Computed values

crystal & symmetry & case & functional & remark & result & expt. \\
\hline
Ta3C2 & P63mc & (10-10) surface & DFT (r2SCAN) & - & work function φ 4.0 eV & - \\
FeGe$_2$Mn$_2$Ni & P2$_1$/m, no. 11 & (210) slab, slab: large & RPBE & - & RPBE adsorption energy of C 2.11 eV; RPBE adsorption energy of O -0.30 eV; ΔE_C* − ΔE_O* (RPBE) 2.41 eV & - \\
Sr5N3 & C2/m & - & r2SCAN+rVV10 & - & net magnetization 0.0 μB per atom & - \\
AcKO$_4$Si & Pnma, no. 62 & (001) slab & DFT (r2SCAN) & - & γ$_{surf}$ 1.0 J/m² & - \\
GeNi$_6$Se$_2$ & P$\bar{6}$2m, no. 189 & - & hybrid DFT (HSE06) & - & largest atom-resolved magnetic moment 1.01 μB; spontaneous magnetization 0.18 T & - \\
Cu$_2$MgNa$_2$Te$_4$Zn & Pm, no. 6 & - & HSE06 with spin-orbit coupling & - & calculated band gap E$_g$ 1.6 eV & - \\
Au$_2$MgPd & P4/mmm, no. 123 & - & DFT (r2SCAN) & - & ΔE$_f$ -0.5 eV/atom & - \\
Ga$_2$GeSiTe$_2$ & R3m, no. 160 & - & r2SCAN+rVV10 & - & bulk modulus K 34 GPa & - \\
Ta$_2$O$_5$ (tantalum pentoxide) & Pnma, no. 62 & - & DFT (r2SCAN) & - & density ρ 5.87 g cm⁻³; E$_{hull}$ (compound itself excluded from the hull) 68 meV per atom; cohesive energy per atom 7.32 eV/atom & Ta2O5 (phase not stated): density 8.2 g/cm³ (given as specific gravity), cohesive energy 7.16 eV per atom (atomization enthalpy at 298 K, from measured heats, thermochemical cycle) \\
ScAg3Hg2 & C2/m & (001) surface & DFT (r2SCAN) & - & r2SCAN-calculated hydrogen adsorption energy ΔE_H 0.15 eV; CO adsorption energy using the regularized-restored SCAN (r²SCAN) functional -0.96 eV; difference in adsorption energy (H minus CO) at the r2SCAN level 1.10 eV & - \\
Ga$_2$LaNdO$_6$ & P2$_1$/m, no. 11 & - & DFT (r2SCAN) & - & modulus of rigidity 90 GPa; Young's modulus (Y) 232 GPa & - \\
Sc3Ti2Pt3 & P63/mcm & - & DFT (r2SCAN) & - & density ρ 9.27 g cm⁻³; E$_{hull}$ (compound itself excluded from the hull) 21 meV per atom; cohesive energy per atom 5.85 eV/atom; Fermi-level density of states 0.90 per eV per atom & - \\
Nb$_6$O & P4$_2$/mnm, no. 136 & (101) slab & DFT (r2SCAN) & - & γ$_{surf}$ 2.2 J/m² & - \\
Cr$_2$Cu$_3$IrO$_6$ & C2/m, no. 12 & - & DFT (r2SCAN) & the magnetic order is undecided & largest atom-resolved magnetic moment 2.44 μB; spontaneous magnetization 0.00 T; magnetic energy difference ΔE = E$_{other}$ − E$_{FM}$ (lowest-energy other order) 0.0 meV per magnetic atom & - \\
HfAuGa & F-43m & - & PBE0 & - & calculated band gap E$_g$ 1.4 eV & - \\
CdFeNi$_4$ & F$\bar{4}$3m, no. 216 & - & DFT (r2SCAN) & - & modulus of rigidity 67 GPa; Young's modulus (Y) 179 GPa & - \\
CaLaGaO4 & Pnma & - & DFT (r2SCAN) & - & modulus of rigidity 45 GPa; Young's modulus (Y) 120 GPa & - \\
Ti3C2S2 & R-3m & - & DFT (r2SCAN) & - & bulk modulus K 70 GPa & - \\
GaPRu$_2$ & P2$_1$, no. 4 & (101) slab & r2SCAN+rVV10 & - & work function φ 5.1 eV & - \\
Ba$_4$CsSn$_4$ & Pmmn, no. 59 & - & r2SCAN+rVV10 & - & modulus of rigidity 10 GPa; Young's modulus (Y) 22 GPa & - \\
Cu$_{16}$Zn$_3$Zr$_5$ & P$\bar{4}$3m, no. 215 & (111) slab & DFT (r2SCAN) & - & γ$_{surf}$ 1.6 J/m² & - \\
BeGeN$_4$SiZn & Pmn2$_1$, no. 31 & - & a search for surface states (r2SCAN) & - & calculated total extent of surface states into the band gap 0.49 eV; calculated extent of occupied surface states into the band gap 0.12 eV; calculated in-gap extent of unoccupied surface states below the bulk CBM 0.36 eV & - \\
As$_2$SeTe$_2$ & R$\bar{3}$m, no. 166 & - & DFT (r2SCAN) & - & magnitude of the exchange splitting of the conduction band edge 0.00 eV; splitting between the lowest and next conduction bands at the conduction band minimum 0.28 eV; minimum energy spacing between the highest and second-highest valence bands near the band edge 0.42 eV; hole effective mass in the lightest direction 0.26 m₀; largest principal effective mass of holes 0.27 m₀; depth of the highest opposite-spin valence state below the valence band maximum 0.00 eV & - \\
Bi$_2$Ge$_2$S$_7$ & P1, no. 1 & - & r2SCAN+rVV10 & - & bulk modulus K 17 GPa & - \\